Calculated properties

compound & space group & system & functional & remark & result \\
\hline
monoclinic HfO$_{2}$ & P2$_{1}$/c, monoclinic & diffusion of interstitial calcium, path: the lowest for long-range travel within one plane, charge +2 & r2SCAN & a rival form or path lies close; not checked against measurements & migration energy E$_{m}$ at ΔV/V$_{0}$ = -1.5% (hydrostatic) 2.484 eV; migration energy E$_{m}$ at ΔV/V$_{0}$ = +1.5% (hydrostatic) 2.159 eV; migration barrier E$_{m}$ (ε$_{biaxial}$ = +2%, (001) plane) 2.188 eV; migration energy at -1% strain under uniaxial stress along [100] 2.406 eV; migration energy at +1% strain under uniaxial stress along [100] 2.264 eV \\
Si(100)-(2×1):Cl with Cl–Si–Si–Cl dimers & - & C atom (bonded to 2 N, and to Si of the surface) of intact adsorbed 1,3-dimethylimidazol-2-ylidene, surface coverage 0.85 nm⁻² & HSE06 ΔSCF on r2SCAN+rVV10 geometries & not checked against measurements; a bond of the surface opens; less sure, as electrons probably drifted into a level that the hole pulls down & core-level C 1s binding-energy shift (relative to C bonded to 2 N in gaseous IMe) 2.09 eV \\
SiO$_{2}$ (amorphous, dried, strained and exposed Si, free OH: 1.4/nm²) & - & Si atom (in Cl3Si; bonded to 3 Cl, and to O of the surface) of reacted SiCl4 (split into Cl3Si (on O) and Cl (on Si)), surface coverage 0.69 nm⁻² & PBEsol ΔSCF on r2SCAN+rVV10 geometries & not checked against measurements; one small patch, and a learned potential made the glass; the surface is metastable, as it has a lower form; other products may be lower & ΔE$_{B}$(Si 2p3/2) relative to Si bound to 4 Cl in SiCl$_{4}$(g) -0.78 eV \\
CH$_{2}$C(C)C(CH$_{2}$)CH$_{2}$* → CH$_{2}$C(C)C(CH)CH$_{2}$* + H* on Ru(10$\bar{1}$5) & - & - & rev-vdW-DF2 & not checked against measurements & ΔE$_{rxn}$ (species adsorbed separately) -0.22 eV \\
β-Ga$_{2}$O$_{3}$ (space group C2/m) doped with 9.5×10²⁰ cm⁻³ Hf substituting for 2.5% of the Ga & - & ordered neutral dopants, site CN = 6 (O neighbors), undoped-host lattice (r2SCAN), w/o SOC & TASK on r2SCAN geometries & the same calculation in HSE06 missed its lab check & calculated Δ(E$_{C}$ − E$_{V}$) on doping for the host-like band edges 0.044 eV \\
the gas-phase dissociation cyclohexanone → C6H9O (SMILES O=C1[CH]CCCC1) + H & - & - & ωB97M-V//ωB97X-D3(BJ) & not checked against measurements & bond dissociation energy at 0 K 3.83 eV \\
Ru substituting for one Al atom in the top layer of Al/Co-terminated CoAl(110) & - & - & r2SCAN+rVV10 on rescaled rev-vdW-DF2 geometries & the same calculation in rev-vdW-DF2 missed its lab check on pure metals; the slab may have a lower magnetic state; magnetic, but relaxed without spin; reference state: magnetic, but relaxed without spin & seg. energy (ref. like site at depth 4.1 Å, negative favors this site) -0.77 eV \\
reaction MoH2Cp2* → MoHCp2* + H* on Mo(110) precovered with 1.1 (Cp) per nm² & - & simulation cell of 1.75 nm² in the surface plane & rev-vdW-DF2 & this method missed its lab check on clean surfaces' barriers; the barrier may be far too high, as the path may not begin at the reactant's lowest pose; only an estimate, as no saddle converged & transition-state energy relative to the gas-phase reactant -3.95 eV \\
aqueous conversion of [VO2F2]⁻ (tetrahedral, singlet) to [VO2F2(H2O)2]⁻ (octahedral, singlet) & - & balanced with H2O(l) & PBE0-D3(BJ)/SMD//B3LYP-D4 with no outer waters & not checked against measurements & ΔG°(25 °C) 44.7 kJ/mol \\
an SnS-type monolayer of SnS in its polar form & - & doped by two symmetric gates, carriers at 300 K, atoms held fixed & PBEsol & not checked against measurements; rough if the carriers fill a light pocket & electron chemical potential referenced to the valence band maximum (VBM) at a hole density p$_{2D}$ = 10×10¹³ cm⁻² -249 meV; electron chemical potential referenced to the valence band maximum (VBM) at a hole density p$_{2D}$ = 3×10¹³ cm⁻² -144 meV; electron chemical potential referenced to the valence band maximum (VBM) at a hole density p$_{2D}$ = 1×10¹³ cm⁻² -57 meV; Fermi level (CBM set to zero) when doped with 1×10¹³ electrons per square centimetre 38 meV; Fermi level (CBM set to zero) when doped with 3×10¹³ electrons per square centimetre 66 meV \\
niobium–platinum neutral-atom pair in isolation & - & lowest-energy spin-unrestricted solution found & scalar-relativistic r2SCAN & - & expectation value of S² at a separation of 1.4 Å 3.76; expectation value of S² at a separation of 1.5 Å 3.76; expectation value of S² at a separation of 1.6 Å 3.76; expectation value of S² at a separation of 1.8 Å 3.76; expectation value of S² at a separation of 2 Å 3.77 \\
gaseous TaHF & - & name: fluorohydridotantalum & PBE0-D3(BJ)//ωB97X-D3(BJ) & not checked against measurements & vertical photodetachment energy of the anion 1.07 eV \\
diamond (C) & - & substitutional sodium, charge-neutral, N↑ − N↓ = 3 & r2SCAN & - & sodium–carbon distance for the 4 closest carbon neighbors 1.90 Å \\
reaction Cu(Me-amd)* → Cu* + Me-amd* on Cu(111) & - & Me-amd: N,N'-dimethylacetamidinate & optB88-vdW//rev-vdW-DF2 & this method puts whole depositions too far uphill & ΔE$_{rxn}$ (species adsorbed separately) 0.07 eV \\
gaseous Ru(allyl)2 & - & name: bis(allyl)ruthenium & binary-encounter-Bethe (BEB) theory on Hartree-Fock orbitals with an ωB97M-V threshold & not checked against measurements; Hartree-Fock's electronic state may differ from DFT's; a ground state's spin is unsure & Maxwellian-averaged ionization rate coefficient at an electron temperature of 2 eV 1.4e-15 m³/s; Maxwellian-averaged ionization rate coefficient at an electron temperature of 3 eV 7.5e-15 m³/s; Maxwellian-averaged ionization rate coefficient at an electron temperature of 5 eV 3.8e-14 m³/s; Maxwellian-averaged ionization rate coefficient at an electron temperature of 10 eV 1.7e-13 m³/s \\
ZnInGaO4 & R3m & Bi on Zn's site, with the pure elements as reservoirs & rev-vdW-DF2 with HSE06 band edges & not checked against measurements & defect formation energy with E$_{F}$ halfway between the VBM and CBM 1.03 eV; defect charge state q (E$_{F}$ at midgap) 1 e \\
hydroxylated α-Al2O3(0001), with 15.3 bridging OH per nm² & - & reaction O-H* + SiMe3Cl → O-SiMe3* + HCl (first ligand exchange), 1.37 nm² cell & r2SCAN+rVV10 & - & ZPE contribution to the surface reaction barrier E$_{a}$, referenced to the adsorbed reactant -0.04 eV; zero-point vibrational contribution to the energy of the activated complex, relative to the separated reactants -0.05 eV; ZPE contribution to the adsorption energy of the precursor state before reaction 0.00 eV; ΔE$_{ZPE}$ of the overall reaction, from separated reactants to separated products -0.16 eV \\
Ag & Fm$\bar{3}$m, cubic & substitutional Ru on the Ag site at the (111) intrinsic stacking fault & r2SCAN & this method missed its lab check & Δγ per 1% of sites (dilute random solution estimate) 5.4 mJ/m² \\
rutile TiO$_{2}$ with 1 Ti replaced by V and 1 O by N in a supercell of 8 formula units & - & stress-free Cm structure, most stable atomic arrangement found, ideal rutile cell setting (a ≤ b) & LDA & not checked against measurements; the cell is polar, so this may be a frozen ferroelectric's response; undoped rutile TiO2 comes out much too soft; includes local shifts around the defects & P$_{ionic}$ from formal oxidation states 18.6 μC/cm2 \\
IrF$_{2}$* → IrF* + F* on Ir(111) & - & - & optB88-vdW//rev-vdW-DF2 & the same calculation in rev-vdW-DF2 missed its lab check & activation energy from the adsorbed reactant 0.13 eV \\
TiN(100) surface, no adsorbates or surface termination groups & - & reaction AlMe3 → AlMe2* + Me* (dissociative adsorption), 1.16 nm² slab cell & rev-vdW-DF2//r2SCAN+rVV10 & not checked against measurements; its electronic state is in doubt & precursor-state adsorption energy before reaction (negative = bound) -1.79 eV; reaction energy with the separated reactants as the zero of energy, to the product -0.32 eV; energy of reaction from isolated reactants to product, at the best site identified -0.63 eV \\
aqueous cleavage of the Si-O bond of Si(OH)3-OAs(OH)2 (a cluster model of arsenic-doped oxide) by acid hydrolysis with H3O⁺ & - & with 3 extra explicit water molecules and 1 M etchant, via an associative route & r2SCAN-D4/SMD//B3LYP-D4 & this method missed its lab check; probably too high, as the hydronium must stay beside the bond & maximum Gibbs energy rise from the reactants or any minimum to a later transition state at 25 °C 72.4 kJ/mol; base-10 logarithm of the per-bond Eyring rate in s⁻¹ at 25 °C and an etchant concentration of 1 mol L⁻¹ 0.1 \\
antipolar orthorhombic (Pbca) ZrO2 with Nb on 12.5% of the cation sites and compensating vacancies on 3.12% of the cation sites & - & stress-free, one quasi-random Zr27Nb4O64 cell & HSE06 on r2SCAN+rVV10 geometries & not checked against measurements & ΔE vs. Pca2_1 -7.9 meV per formula unit \\
amorphous Si3N4 with 4.3 NH2 and 4.3 NH per nm² & - & Mo(CO)6 adsorbed on a full inhibitor layer of 1,2,4-triazole (bound by triazole + NH2* → C2H2N3* + NH3; 3.4 per nm²), less one molecule per cell,, 1.16 nm² cell, gas at 10 Pa & transition-state theory on optB88-vdW//r2SCAN+rVV10 & not checked against measurements; one patch of a glass that a learned potential made; the slab has a lower form; with estimated vibrations & lg θ$_{eq}$ for molecular adsorption at 250 °C, with no reactions considered -5.0 \\